When intermetallic AgCuSn2 in P3m1 is calculated with DFT-r2SCAN, the mass per unit volume is 8.158 g/cm³, the ⟨d_NN⟩ is 2.749 angstrom, the lattice parameter a is 3.263 angstrom, the c lattice constant is 9.027 angstrom and the mean bond length between the Sn site and its 12 nearest neighbours is 3.207 angstrom.